Computed values

Compound, Symmetry, Case, Method, Remark, Result
AsZn₄, No. 221, -, vdW-DF-cx, -, calculated band gap 0.00 eV
Ag₃CrSe₄, No. 215, -, MACE-MPA-0 (machine-learned potential), -, bulk modulus 18 GPa
PdGe3P4, I-42m, -, SG4, -, volume 19.6 Å³/atom
As₆Ga₄In₃Sb, No. 8, +1% isotropic strain within the (001) plane, HSE06 hybrid DFT, -, calculated smallest direct gap 0.269 eV
CClN, P4/nmm, -, DSH, -, calculated band gap 10.27 eV
Al₄As₅In₂P, No. 156, -, PET-MAD-S 1.6 (machine-learned potential), without LO-TO splitting, highest zone-center phonon frequency 432 cm-1
H₆LiNa₂Rh, No. 164, -, RPA@PBEsol, doubtful: it includes the strain energy of another functional's geometry, formation energy -0.36 eV/atom
Al6N5Sb, R3, -, r2SCAN meta-GGA, -, bulk modulus 150 GPa
Pt₄S₇Se₃Zr, No. 156, +1.6% isotropic strain within the (0001) plane, r2SCAN+rVV10, -, "energy relative to the unstrained cell 6.312 meV/atom; mean in-plane stress, positive in tension 3.143 GPa; density of states within about 0.4 eV of the Fermi level 0.104 states/eV per atom"
Au₂Ni₃Zn₃, No. 115, -, CHGNet 0.3.0 (machine-learned potential), -, volume 13.9 Å³/atom
AlAuB₂V₄, No. 187, -, DFT-LDA, -, volume 12.1 Å³/atom
Co₂GeNb₂Ti, No. 26, -, SG4, "doubtful: the average over energy may be far from the value at the Fermi level itself, and can even change the other way", density of states within about 0.4 eV of the Fermi level 0.831 states/eV per atom
ordered Cs₂.₅K₀.₅Bi, No. 187, -, HSE06 hybrid DFT, -, calculated smallest direct gap 0.540 eV
CrCu₂K₂Te₄, No. 12, -, PET-OMat-S (machine-learned potential), -, formation energy -0.48 eV/atom
Cu₅MgS₅Se, No. 156, -1.5% isotropic strain within the (0001) plane, HSE06 hybrid DFT, -, density of states within about 0.4 eV of the Fermi level 0.498 states/eV per atom
Zr2Pt2Te3Se5, Pm, "+1.6% uniaxial strain along [010], other dimensions held", BEEF-vdW, doubtful: so small a gap may close between the k-points, calculated band gap 0.08 eV
Ga4SiC4, P63mc, "+1.5% biaxial strain in the (0001) plane, other dimensions held", HSE06 hybrid DFT, -, calculated band gap 1.65 eV
CoCr₂Se₄, No. 12, -1.5% isotropic strain within the (001) plane, PBEsol+SOC, -, "density of states within about 0.2 eV of the Fermi level 0.747 states/eV per atom; largest spin moment on one atom 2.692 μB; largest orbital moment on one atom, in size 0.028 μB"
GeLaZr₂, No. 63, -, DFT (PBEsol), -, volume 24.0 Å³/atom
CdPb5O6, -, sheet, HSE06 hybrid DFT, -, calculated smallest direct gap 3.186 eV
AlPd₇, No. 139, -, GFN1-xTB (tight binding), -, elastic constant C44 40.17 GPa; Poisson's ratio (Hill average) 0.418
Ag₂BaO₃SeSi, No. 35, -1% isotropic strain within the (100) plane, HSE06 hybrid DFT, -, "calculated smallest direct gap 1.747 eV; hole mass (harmonic mean over directions) 1.184 m_e; energy relative to the unstrained cell 0.841 meV/atom; mean in-plane stress, positive in tension -0.752 GPa"
Co₄Cu₅Ni, No. 10, -, PET-OMat-S (machine-learned potential), without LO-TO splitting, highest zone-center phonon frequency 273 cm-1
AuPd₄, No. 139, -, vdW-DF3-opt2, -, density of states within about 0.2 eV of the Fermi level 1.735 states/eV per atom